DFT results

We ran r²SCAN and r²SCAN+rVV10 on C6H6Li2O6 (#12) and found that its highest infrared-active longitudinal optical mode frequency is 3566 cm⁻¹.
We ran r2SCAN on chalcopyrite GaAlAs2 (I-42d) and found that its slope of Eg(T) at T = 300 K is -0.52 meV/K, its zero-point motion correction to the bandgap is -93 meV, its ΔEg at 300 K relative to the static-lattice gap is -193 meV, its temperature-induced bandgap shift from 0 K to 300 K is -100 meV and its average high-frequency dielectric constant ε∞ is 9.70.
We ran HSE06 on Bi2CaSe4 (#166) and found that its optical dielectric constant is 10.1, its optical index n is 3.19, its double refraction is 0.574, its normal-incidence reflectivity from ε∞ is 0.273 and its electronic polarizability is 35.6 Å³ per formula unit.
We ran r²SCAN+rVV10 on Mn8CaS16 (#164) (temperature: 300 K) (remark: metallic, and in good metals electrons carry most of the heat; the lattice part leaves out scattering by electrons, so may be too high) and found that its lattice contribution to the thermal conductivity along a within one grain of size 100 nm is 6.9 W m-1 K-1, its b-axis κph within one 100 nm crystallite is 6.9 W m-1 K-1 and its intragrain lattice thermal conductivity along c for a grain size of 100 nm is 1.0 W m-1 K-1.